## orthorhombic Hf$_{0.5}$Zr$_{0.5}$O$_{2}$ (Pbcn, nonpolar) doped with 6.25 cation% Sc and 3.12 anion% Cl, zero stress, one Hf$_{15}$Zr$_{15}$Sc$_{2}$O$_{62}$Cl$_{2}$ special quasirandom structure (SQS)
HSE06 on r2SCAN+rVV10 geometries results
remark: not checked against measurements
ΔE vs. Pca2_1: -11.4 meV per formula unit